Calculated properties

With r2SCAN meta-GGA, we obtain for an O atom (bonded to 4 In at 2.10 to 2.21 Å) in amorphous-phase In2O3 (sample 1, generated by quenching, no defect introduced) (remark: such values missed their lab check; a learned potential made the glass) a ¹⁷O C_Q of 2.09 MHz and a ηQ of 0.43.
With r2SCAN meta-GGA, we obtain for a Zn atom (bonded to 3 O and 1 H; to 4 O without the defect; 1.71 Å from the defect) at interstitial H (charge -1; as H on metal; nearest metals Zn at 1.6 Å, Zn at 1.7 Å, Zn at 2.4 Å, Zn at 2.6 Å and Zn at 3.1 Å) in non-crystalline In-Zn oxide of metal composition In:Zn = 1:5 (remark: such values missed their lab check; a learned potential made the glass; usually not the lowest form at this charge) a C_Q(⁶⁷Zn) of 34.4 MHz and a ηQ of 0.15.
With ωB97M-V//r²SCAN+rVV10, we obtain for TeEt2 adsorbed on α-cristobalite SiO2(101) with 4.9 single silanols per nm² (coverage 0.61 per nm², intact) (remark: the same calculation in r2SCAN+rVV10 missed its lab check) an adsorption energy, defined as E(adsorbate/surface) − E(surface) − E(free adsorbate) of -0.70 eV.
Calculations on the aqueous cleavage of the Ge-Si bond of GeF3-SiH3 (a cluster model of SiGe) by HF (3 further explicit waters, etchant at 1 mol/L, an alternative to the lowest path found, associative path) with ωB97M-V/SMD//B3LYP-D4 (remark: this method missed its lab check; ωB97M-V's barriers for Ge and SiGe are far above those from measured etch rates) yield a Δ‡G at 25 °C (greatest increase from the reactants or any preceding local minimum) of 182.4 kJ/mol.
With rev-vdW-DF2//r²SCAN+rVV10, we obtain for the reaction Mo* + 3 CO(g) → Mo(CO)3(g) at the added Mo atom (originally bonded to 4 Mo) on Mo(110) with an adatom (1.75 nm² cell) (remark: not checked against measurements) a total reaction energy per atom removed of -0.63 eV.
Calculations on the first TS of Si-N bond scission by H2SO4 in aqueous solution (Si(NHSiH3)2(OH)-NHSiH3 cluster model of silicon nitride) (3 further explicit waters, etchant at 1 mol/L, its parts already together, associative path; at this point: Si-O forms) with B3LYP-D4/C-PCM yield a Si–N(leaving group) distance of 1.708 Å, an absolute value of the imaginary frequency of 71 1/cm, an incipient Si–O bond length of 2.279 Å and a bond angle between the attacking and departing groups of 84 °.
Calculations on a free-standing (100) film of 6 cation layers cut from polar orthorhombic (Pca21) ZrO2 (polar axis c, at +3% biaxial strain, bare) with r²SCAN+rVV10 (remark: not checked against measurements; it may have no barrier to the lower form; only metastable) yield an average cation Bader charge in cation layer 1 (counted from the surface with the higher vacuum level) of 2.60 e, an average cation Bader charge in cation layer 2 (counted from the surface with the higher vacuum level) of 2.66 e, an average cation Bader charge in cation layer 3 (counted from the surface with the higher vacuum level) of 2.68 e, an average cation Bader charge in cation layer 4 (counted from the surface with the higher vacuum level) of 2.69 e, an average cation Bader charge in cation layer 5 (counted from the surface with the higher vacuum level) of 2.68 e and an average cation Bader charge in cation layer 6 (counted from the surface with the higher vacuum level) of 2.58 e.
Calculations on the gas-phase dissociative electron attachment e⁻ + Nb(OEt)5 → Nb(OEt)4⁻ + OEt with PBE0-D3(BJ)//ωB97X-D3(BJ) (remark: not checked against measurements; a structure keeps a stray imaginary mode) yield a reaction threshold energy from thermochemistry at 0 K of 3.27 eV.
Calculations on the reaction CH3OH* → CH3* + OH* on Si-terminated tetragonal MoSi2(112) with RPBE//rev-vdW-DF2 yield a transition-state energy relative to the adsorbed reactant of 0.80 eV and a transition-state level on the energy profile, with the gas-phase reactant as zero of 0.59 eV.
Calculations on the reaction star-C4* → CCC* + C* on Ru(0001) (star-C4: three bare carbon atoms around a fourth) with harmonic transition-state theory on optB88-vdW//rev-vdW-DF2 (remark: the same calculation in rev-vdW-DF2 missed its lab check on barriers) yield a lg(k_fwd/s⁻¹) at 200 °C of 6.6, a lg(k_fwd/s⁻¹) at 300 °C of 7.8, a lg(k_fwd/s⁻¹) at 400 °C of 8.6 and a base-10 logarithm of the per-site reverse rate constant in s⁻¹ at 300 °C and unit coverages of 1.0.
With transition-state theory on rev-vdW-DF2//r²SCAN+rVV10, we obtain for the reaction BuPO3H2 → C4H10O3P* + H* (by C-H scission; BuPO3H2 = butylphosphonic acid) on clean C54-TiSi2(001) (at a gas pressure of 10 Pa, in a 1.57 nm² simulation cell) (remark: this method missed its lab check on sticking probabilities; assumes that the H is carried off; other bonds change too; the slab has a lower form; with estimated vibrations) a common logarithm of the net per-site reaction rate in s⁻¹ at 150 °C, competition from other reactions ignored of -1.0, a common logarithm of the net per-site reaction rate in s⁻¹ at 250 °C, competition from other reactions ignored of 1.8, a common logarithm of the net per-site reaction rate in s⁻¹ at 350 °C, competition from other reactions ignored of 3.6 and a common logarithm of the net per-site reaction rate in s⁻¹ at 450 °C, competition from other reactions ignored of 4.1.
Calculations on zb-AlN:Hf with Hf on 18.8% of cation sites and compensating cation vacancies on 6.25% (zero stress, one Al36Hf9N48 special quasirandom structure (SQS)) with DFT (PBEsol) (remark: not checked against measurements) yield a cell parameter a of 4.463 Å.
With r²SCAN+rVV10//rev-vdW-DF2, we obtain for Ir(cyclo[C(CHCH3)CHCHCHCH]) adsorbed on Al/Ir-terminated IrAl(110) (remark: the same calculation in rev-vdW-DF2 missed its lab check) a formation energy, ΔE_form, using solid Ir, CH4 gas and H2 gas as references of 7.44 eV.
Calculations on the gas-phase reaction Nb(OMe)5 + H2O → Nb(OH)(OMe)4 + MeOH with transition-state theory on CCSD(T)//PBE0-D3(BJ) (remark: not checked against measurements; the saddle lies below the separated products; the reactants first form a complex; the barrier from the reactants' complex may be much higher) yield a log10 k_eff (s⁻¹) per molecule at 100 Pa co-reactant pressure and 200 °C of 3.4, a log10 k_eff (s⁻¹) per molecule at 100 Pa co-reactant pressure and 300 °C of 3.1 and a log10 k_eff (s⁻¹) per molecule at 100 Pa co-reactant pressure and 400 °C of 2.9.
Calculations on polar orthorhombic (Pca21) ZrO2 with Al on 12.5% of the cation sites, Si on 6.25% of the cation sites and compensating vacancies on 3.12% of the O sites (stress-free, one quasi-random Zr26Al4Si2O62 cell) with r²SCAN+rVV10 (remark: the polar phase is strongly distorted) yield an effective coordination number of O of 2.8 and an average length of bonds to O of 2.029 Å.
Calculations on the hcp Ru(0001) / 4 atomic planes of bcc Ta(110) / hcp Ru(0001) junction (listed from the bottom up, matched at 11:9:11 surface cells, strained by up to 0.1%, each crystal's close-packed rows turned from the last one's by 5° then 5°) with r2SCAN meta-GGA (remark: an idealized interface) yield a d_interlayer (bottom Ru/Ta) of 2.28 Å and a shortest Ru–Ta bond length between the bottom Ru and the Ta film of 2.57 Å.